formula	space group	method	cell volume per atom [Å3/atom]
CaAgAsS₄	I4̄, no. 82	SevenNet-0 (machine-learned potential)	28.2